Calculated properties

Q: What does PBEsol with a finer k-mesh on r2SCAN+rVV10 geometries give for a shorted capacitor of wurtzite Al0.67Sc0.33N (0001) between Al(111) electrodes (8 cation planes thick, ordered alloy with zigzag chains of the rarer cation, fcc Al strained to fit the film, abrupt single-domain model, with 1/3 F added for each outermost cation at its top interface, polarized away from the top interface) (remark: not checked against measurements; an electrode reconstructed; an electrode reconstructed in the reference capacitor; includes any change in the interface's reconstruction)?
A: The energy change from the stoichiometric interface (relative to F2 at 0 K, uncorrected) is -3.49 eV per F added.

Task: estimate the PBEsol with a finer k-mesh on r2SCAN+rVV10 geometries result for the short-circuited W(110)/Pca2_1-Hf0.5Zr0.5O2(001)/W(110) heterostructure (thickness 8 cation layers, ordered alloy, bcc-W strained to the film's in-plane lattice, single domain, abrupt interfaces, cubic fluorite as the polarization reference, top interface enriched by 1/2 F per outermost cation, polarization pointing up) (remark: not checked against measurements; includes any change in the interface's reconstruction).
Answer: energy change from the stoichiometric interface (relative to F2 at 0 K, uncorrected) -3.90 eV per F added

Q: What does r2SCAN+rVV10 give for the short-circuited Mo(110)/Pca2_1-Hf0.5Zr0.5O2(001)/Mo(110) heterostructure (8 cation layers thick, ordered alloy, bcc Mo strained to match the film, abrupt interfaces, single domain, polarization relative to cubic fluorite, 1/2 extra F per outermost cation at the top interface, P pointing away from that interface) (remark: not checked against measurements; includes any change in the interface's reconstruction)?
A: The energy change from the stoichiometric interface (relative to F2 at 0 K, uncorrected) is -4.33 eV per F added.

Task: estimate the r2SCAN+rVV10 result for a shorted capacitor of polar (Pca21) Hf0.5Zr0.5O2 (001) between Ti-ended TiN(111) electrodes (8 cation planes thick, ordered alloy, rock-salt TiN strained to fit the film, abrupt single-domain model, polarization counted from cubic fluorite, with 1/2 F added for each outermost cation at its top interface, polarized away from the top interface) (remark: not checked against measurements; the reference film became distorted at an interface; includes any change in the interface's reconstruction).
Answer: energy change from the stoichiometric interface (relative to F2 at 0 K, uncorrected) -4.84 eV per F added